Calculated properties

* tetragonal Ca3SnSe4 in No. 123: r2SCAN+rVV10 mass density 4.40 g/cm^3, formation energy with respect to competing phases 21 meV per atom, atomisation energy per atom 4.47 eV/atom
* monoclinic Pb2OSe in No. 11: rev-vdW-DF2 mass density 8.24 g/cm^3, formation energy with respect to competing phases 60 meV per atom
* hexagonal MgAlB4 in No. 191: r²SCAN mass density 2.94 g/cm^3, formation energy with respect to competing phases -29 meV per atom, atomisation energy per atom 5.19 eV/atom, density of states at the Fermi level 0.11 per eV per atom
* tetragonal SrOsSi3 in No. 107: r²SCAN mass density 6.53 g/cm^3, formation energy with respect to competing phases 122 meV per atom, atomisation energy per atom 5.17 eV/atom, density of states at the Fermi level 0.38 per eV per atom
* tetragonal RbCdVSe4 in No. 82: r2SCAN+rVV10 mass density 4.57 g/cm^3, formation energy with respect to competing phases 62 meV per atom, atomisation energy per atom 3.43 eV/atom
* hexagonal Ti2SiSb in No. 194: r²SCAN mass density 5.41 g/cm^3, atomisation energy per atom 4.70 eV/atom, density of states at the Fermi level 0.785 per eV per atom
* SrTi(PO4)2 in C2/c: r²SCAN mass density 3.47 g/cm^3, formation energy with respect to competing phases -11 meV per atom, atomisation energy per atom 5.95 eV/atom [experiment: density 3.492 g/cm³ (single crystal, 298 K, X-ray density, single-crystal X-ray diffraction)]
* hexagonal Li2Ba3AgAs3 in No. 187: r2SCAN+rVV10 mass density 5.16 g/cm^3, atomisation energy per atom 3.57 eV/atom